Calculated properties

Crystal  Symmetry  Case  Method  Remark  Result
Ta2W4PS9Se2  No. 1  pair in the far arrangement  r²SCAN+D3(BJ)  -  electronic density of states near the Fermi level (within about 0.4 eV) 0.419 states/eV per atom; pair binding energy (negative = bound) -0.007 eV
Hf2GaC  No. 166  (11-20) facet, 9.8 Å slab  r²SCAN+SOC  -  electronic density of states near the Fermi level (within about 0.2 eV) 0.524 states/eV per atom
Cu7GaSi2  No. 139  (100) facet, 4.0 Å slab  DFT-HSE06  doubtful  work function φ 4.53 eV
CrPdAs  No. 62  (001) facet, 3.8 Å slab  DFT-HSE06  -  theoretical Eg 0.00 eV
Pt7Cu  No. 225  -  DFT-HSE06  -  electronic density of states near the Fermi level (within about 0.4 eV) 0.854 states/eV per atom
PbSnSSe  R3m  (11-20) surface, 8.4 Å film  DFT-PBEsol  doubtful: the cells may differ in a second way, such as a distortion that only some of them made, so their differences needn't come from the stated change  surface energy per unit area 0.31 J m⁻²
Pb4S3Se  No. 65  Bi at the Pb position (next to 5 S and 1 Se), 1 in every 16 substituted  DFT-HSE06  -  theoretical largest gap near EF 0.622 eV; theoretical E_LUMO − E_HOMO 0.000 eV
β-B3Si  -  Cl at the B position (site 2 of 4), 1 in every 48 substituted  r²SCAN+D3(BJ)-ATM  -  substitution energy 5.93 eV
Hf4NbZn5  No. 123  -  BEEF-vdW  -  theoretical Eg 0.00 eV
Ta5Ga3  No. 140  (101) facet, 11.3 Å slab  rev-vdW-DF2  -  electronic density of states near the Fermi level (within about 0.2 eV) 0.844 states/eV per atom
InCrGaF6  C2  neutral F vacancy (site 1 of 3), 27-atom cell, from the pure elements  r²SCAN+rVV10  doubtful: it includes the strain energy of another functional's geometry  E_f 4.31 eV
CoPt3Ni3  No. 44  (010) facet, 5.4 Å slab  DFT-r2SCAN  -  work function φ 5.01 eV